First-principles data

Q: What does DFT (r2SCAN) give for RbAcTa$_{2}$O$_{7}$ [P4/mmm]?
A: The average volume per atom is 15.7 Å^3/atom.

Task: estimate the r2SCAN+rVV10 result for Ba$_{3}$Ir$_{4}$Ge$_{16}$ [I4/mmm].
Answer: calculated density 8.18 g/cc, energy relative to the most stable decomposition products 14 meV per atom, cohesive energy per atom 4.84 eV/atom and DOS(E$_{F}$) 0.48 per eV per atom

Q: What does DFT (r2SCAN) give for ZnInSnN$_{3}$ [Pnnm]?
A: The G-modulus is 62 GPa and the Young modulus is 164 GPa.

Q: What does the study of a magnetic slab (r2SCAN) give for Co$_{8}$Se$_{3}$S$_{13}$ [P1]?
A: The m$_{surf}$ − m$_{bulk}$ for the most magnetic element is 0.00 μ_B.

Task: estimate the DFT (PBEsol) result for a ZrGeSi(001) slab [Cmcm].
Answer: specific surface energy 1.50 J m⁻²

Task: estimate the DFT (r2SCAN) result for GaAlSeS [P6$_{3}$mc].
Answer: calculated density 3.58 g/cc, energy relative to the most stable decomposition products 50 meV per atom and cohesive energy per atom 3.83 eV/atom

Task: estimate the r2SCAN+rVV10 result for a CsGa$_{3}$Th$_{3}$Te$_{3}$(0001) slab [P-31m].
Answer: specific surface energy 0.30 J m⁻²

Q: What does hybrid DFT (HSE06) give for V$_{3}$Si$_{2}$O$_{8}$ [Cmce]?
A: The formation energy per atom is -2.77 eV/atom.